Simulation summary

Al(C2H5)2(CH3O) adsorbed on Al-terminated D023-ZrAl3(110) was studied in RPBE//rev-vdW-DF2 (remark: the same calculation in rev-vdW-DF2 missed its lab check; some starts fell apart, so it may be short-lived), where its E_ads (negative if bound) equals -0.85 eV and its formation energy w.r.t. Al(s) + CH4(g) + H2O(g) + H2(g) equals 3.02 eV.
CF3 adsorbed on the amorphous Al2O3 surface carrying 7.2 OH per square nanometre (adsorbed as the whole molecule, 0.90 per square nanometre) was studied in ωB97M-V//r²SCAN+rVV10 (remark: not checked against measurements; one small patch, and a learned potential made the glass; the surface is metastable, as it has a lower form), where its adsorption energy E_ads (negative = exothermic) equals -0.38 eV.
Within rev-vdW-DF2, Ru(CO)5 adsorbed on RuAl(110) exposing both Al and Ru atoms (remark: this method missed its lab check; a pose with a barely broken bond is lower; some starts fell apart, so it may be short-lived) is found to have an E_ads (negative if bound) of -4.25 eV and a formation energy w.r.t. Ru(s) + CH4(g) + H2O(g) + H2(g) of 6.09 eV.
Within rev-vdW-DF2//r²SCAN+rVV10, Ti(NMe2)4 adsorbed on GaN(0001), with NH2 on three in four of the top Ga atoms and NH3 on the rest (adsorbed as the whole molecule, 0.95 per square nanometre) (remark: not checked against measurements; the slab has an unscreened polarization field) is found to have an adsorption energy E_ads (negative = exothermic) of -0.58 eV.
the AlI3 adsorbate on the NiAl(110) slab with mixed Al–Ni termination and a pre-existing adlayer of 3.2 PF3 units per nm² (simulation cell of 0.94 nm² in the surface plane) was studied in r²SCAN+rVV10//rev-vdW-DF2 (remark: the same calculation in rev-vdW-DF2 missed its lab check on clean surfaces; it may split as it lands), where its E_ads (negative if bound) equals -1.65 eV and its ΔE_ads relative to the clean surface (positive = weaker adsorption) equals 0.57 eV.
TaF4 adsorbed on Al-terminated Al3Ta(110) precovered with 2.9 I per nm² (simulation cell of 1.4 nm² in the surface plane) was studied in r²SCAN+rVV10//rev-vdW-DF2 (remark: the same calculation in rev-vdW-DF2 missed its lab check on clean surfaces), where its E_ads (negative if bound) equals -3.38 eV and its ΔE_ads relative to the clean surface (positive = weaker adsorption) equals -0.07 eV.
Within r²SCAN+rVV10//rev-vdW-DF2, atomic Cl adsorbed on Si-terminated tetragonal MoSi2(112) precovered with 3.6 (Cp) per nm² (1.65 nm² cell) (remark: the same calculation in rev-vdW-DF2 missed its lab check on clean surfaces; the search may have missed a lower arrangement of the layer) is found to have an E_ads (negative if bound) of -3.48 eV.
InMe3 adsorbed on bare Ge(111), with adatoms and rest atoms (2×2) (adsorbed as the whole molecule, 0.60 per square nanometre) was studied in RPBE-D3//r²SCAN+rVV10 (remark: the same calculation in r2SCAN+rVV10 missed its lab check; at best metastable, as a reacted form is lower in r2SCAN+rVV10), where its adsorption energy E_ads (negative = exothermic) equals -0.68 eV.
EtOH adsorbed on amorphous Si3N4 with 4.3 F and 4.3 NH per nm² (coverage 0.86 per nm², intact) was studied in ωB97M-V//r²SCAN+rVV10 (remark: not checked against measurements; one small patch, and a learned potential made the glass; the surface is metastable, as it has a lower form), where its adsorption energy E_ads (negative = exothermic) equals -0.71 eV.
Within rev-vdW-DF2, MoCp(CO)2(NO) adsorbed on Mo(110) precovered with 9.1 CO per nm² (1.75 nm² cell) (remark: this method missed its lab check on clean surfaces; an adsorbed state may be short-lived) is found to have an E_ads (negative if bound) of -5.01 eV.
Within optB88-vdW//rev-vdW-DF2, AlH3(N(CH3)3) adsorbed on Rh(111) precovered with 9.9 F per nm² (1.01 nm² cell) (remark: the same calculation in rev-vdW-DF2 missed its lab check on clean surfaces; an adsorbed state may be short-lived; it may split as it lands) is found to have an E_ads (negative if bound) of -3.49 eV and a ΔE_ads relative to the clean surface (positive = weaker adsorption) of 0.35 eV.
BCl3 adsorbate on a substrate-free MoSe2 monolayer (adsorbed as the whole molecule, 0.66 per square nanometre) was studied in HSE06-D3//r²SCAN+rVV10 (remark: not checked against measurements), where its adsorption energy E_ads (negative = exothermic) equals -0.56 eV.
Within rev-vdW-DF2, ScCp2Cl adsorbed on Al/Sc-terminated Al3Sc(111) precovered with 15.3 Al per nm² (simulation cell of 2.03 nm² in the surface plane) (remark: this method missed its lab check on clean surfaces; the surface itself rearranges; the layer rearranges into a higher form than its reference, and a lower one may exist) is found to have an E_ads (negative if bound) of -1.69 eV.
Within rev-vdW-DF2, adsorbed atomic I on Si-terminated CoSi2(111) precovered with PF3 at 1.8 × 10¹⁴ cm⁻² (simulation cell of 1.12 nm² in the surface plane) (remark: this method missed its lab check on clean surfaces) is found to have an E_ads (negative if bound) of -2.44 eV and a ΔE_ads relative to the clean surface (positive = weaker adsorption) of 0.08 eV.
Within RPBE//rev-vdW-DF2, the CH4 adsorbate on the Al termination of Al3Ti(110) with an existing CH3 adlayer (8.6 CH3 nm⁻²) (simulation cell of 1.4 nm² in the surface plane) (remark: the same calculation in rev-vdW-DF2 missed its lab check on clean surfaces; the surface itself rearranges; the layer rearranges into a lower form than its reference; an adsorbed state may be short-lived; the layer has a lower arrangement that the search missed; the layer is metastable) is found to have an E_ads (negative if bound) of 0.05 eV and a ΔE_ads relative to the clean surface (positive = weaker adsorption) of 0.01 eV.
Within rev-vdW-DF2, Ni(acac)2 adsorbed on Ni/Si-terminated NiSi(111) precovered with 7.8 Ni per nm² (1.54 nm² cell, acac: acetylacetonate) (remark: this method missed its lab check on clean surfaces) is found to have an E_ads (negative if bound) of -2.88 eV and a ΔE_ads relative to the clean surface (positive = weaker adsorption) of -0.42 eV.
Within ωB97M-V//r²SCAN+rVV10, SiH2(NEt2)2 adsorbed on a free monolayer of WSe2 (adsorbed as the whole molecule, 0.66 per square nanometre) (remark: not checked against measurements) is found to have an adsorption energy E_ads (negative = exothermic) of -0.82 eV.
Within RPBE//rev-vdW-DF2, CH3NCH2 adsorbed on Al-terminated Ni2Al3(10-11) (remark: the same calculation in rev-vdW-DF2 missed its lab check) is found to have an E_ads (negative if bound) of -1.76 eV and a formation energy w.r.t. CH4(g) + NH3(g) + H2(g) of 1.56 eV.
Within r²SCAN+rVV10, acetic acid adsorbed on bare tetragonal SrTiO3(001), TiO2-ended (adsorbed as the whole molecule, 0.83 per square nanometre) (remark: the real surface's reconstruction is left out; at best metastable, as a reacted form is lower in r2SCAN+rVV10) is found to have an adsorption energy E_ads (negative = exothermic) of -1.31 eV.
Within RPBE//rev-vdW-DF2, adsorbed SiHCl3 on the mixed Ru/Si-terminated (110) surface of CsCl-type RuSi with a precoverage of 12.3 O atoms per nm² (simulation cell of 0.97 nm² in the surface plane) (remark: the same calculation in rev-vdW-DF2 missed its lab check on clean surfaces; the surface itself rearranges; the layer rearranges into a lower form than its reference; the layer has a lower arrangement that the search missed; the search may have missed a lower arrangement of the layer; may include a further rebuilding of the surface) is found to have an E_ads (negative if bound) of 0.25 eV.
Cu(P(CH3)3)(acac) adsorbed on Al-terminated θ-CuAl2(001) precovered with 1.6 acac per nm² (1.83 nm² cell, acac: acetylacetonate) was studied in optB88-vdW//rev-vdW-DF2 (remark: the same calculation in rev-vdW-DF2 missed its lab check on clean surfaces; the surface itself rearranges; an adsorbed state may be short-lived; it may split as it lands), where its E_ads (negative if bound) equals -4.13 eV.
Within RPBE-D3//r²SCAN+rVV10, MoCl5 adsorbed on fluorinated β-Ga2O3(010), with 2.9 terminal F and 8.7 bridging F per nm² (coverage 0.73 per nm², intact) (remark: not checked against measurements; the surface is metastable, as it has a lower form; at best metastable, as a reacted form is lower in r2SCAN+rVV10) is found to have an adsorption energy E_ads (negative = exothermic) of -1.26 eV.
Si(OEt)4 adsorbed on fluorinated bixbyite Y2O3(111), with 3.1 bridging F per nm² (coverage 0.52 per nm², intact) was studied in HSE06-D3//r²SCAN+rVV10 (remark: not checked against measurements), where its adsorption energy E_ads (negative = exothermic) equals -2.77 eV.
NH2 adsorbed on low-cristobalite SiO2(101) with a surface Si–H density of 4.9 nm⁻² (adsorbed as the whole molecule, 0.61 per square nanometre) was studied in r²SCAN+rVV10 (remark: not checked against measurements; at best metastable, as a reacted form is lower in r2SCAN+rVV10), where its adsorption energy E_ads (negative = exothermic) equals -0.14 eV.
HfCp(NMe2)3 adsorbed on bare In0.5Ga0.5As(110) (adsorbed as the whole molecule, 0.51 per square nanometre) was studied in HSE06-D3//r²SCAN+rVV10 (remark: the same calculation in r2SCAN+rVV10 missed its lab check; the alloy is an ordered stand-in), where its adsorption energy E_ads (negative = exothermic) equals -1.69 eV.
HCOOH adsorbed on Ru(0001) precovered with 2.9 PF3 per nm² (1.02 nm² cell) was studied in r²SCAN+rVV10//rev-vdW-DF2 (remark: the same calculation in rev-vdW-DF2 missed its lab check on clean surfaces), where its E_ads (negative if bound) equals -1.14 eV and its ΔE_ads relative to the clean surface (positive = weaker adsorption) equals -0.12 eV.
CH3I on η2-CuAl(001), Al/Cu termination, axes chosen so that b < c < a was studied in r²SCAN+rVV10//rev-vdW-DF2 (remark: the same calculation in rev-vdW-DF2 missed its lab check), where its E_ads (negative if bound) equals -0.62 eV and its formation energy w.r.t. CH4(g) + HI(g) + H2(g) equals 0.11 eV.
MoF6 on the bare (10-10) surface of wurtzite ZnO (adsorbed as the whole molecule, 0.75 per square nanometre) was studied in r²SCAN+rVV10 (remark: not checked against measurements; at best metastable, as a reacted form is lower in r2SCAN+rVV10; a bond of the surface opens), where its adsorption energy E_ads (negative = exothermic) equals -2.34 eV.
Within rev-vdW-DF2, NiCl2 adsorbed on Si-terminated NiSi2(111) precovered with 3.5 N(CH3)2 per nm² (1.15 nm² cell) (remark: this method missed its lab check on clean surfaces; it may split as it lands) is found to have an E_ads (negative if bound) of -2.76 eV and a ΔE_ads relative to the clean surface (positive = weaker adsorption) of 0.42 eV.
Within RPBE-D3//r²SCAN+rVV10, W(CO)6 on fluorinated bixbyite In2O3(111) (3.4 bridging F/nm²) (adsorbed as the whole molecule, 0.56 per square nanometre) (remark: not checked against measurements) is found to have an adsorption energy E_ads (negative = exothermic) of -0.53 eV.
Within rev-vdW-DF2//r²SCAN+rVV10, SiMe3(NHSiMe3) adsorbed on a free monolayer of WS2 (adsorbed as the whole molecule, 0.72 per square nanometre) (remark: not checked against measurements) is found to have an adsorption energy E_ads (negative = exothermic) of -0.53 eV.
Within rev-vdW-DF2, HCOOH adsorbate on the Ti-terminated face of bare TiN(111) (adsorbed as the whole molecule, 1.08 per square nanometre) (remark: the same calculation in r2SCAN+rVV10 missed its lab check; may include a change of the slab's magnetic state; at best metastable, as a reacted form is lower in r2SCAN+rVV10) is found to have an adsorption energy E_ads (negative = exothermic) of -3.02 eV.